In2SbBi in P4mm, sheet, 4 layers by vdW-DF-cx -> computed band gap Eg 0.00 eV
ScIn3AlN5 in #160, carbon-on-nitrogen substitution (site 5 of 5), 1 in 15 by PBEsol -> a-axis length 3.444 Å, c 41.83 Å, ⟨dNN⟩ (dopant site, 4-fold coordination) 2.141 Å, relative change in mean atomic volume 0.750 %